InGa3Se3S (space group P3m1), neutral In-on-S antisite, 32-atom cell / PBE+D3(BJ) / mean outward shift of the defect site's first shell of neighbours 0.044 Å / largest shift of a host atom 0.098 Å
Al3As2Sb (space group P3m1, trigonal), neutral arsenic-on-antimony antisite defect, 54 atoms/cell / r2SCAN / mean outward shift of the defect site's first shell of neighbours -0.135 Å / largest shift of a host atom 0.138 Å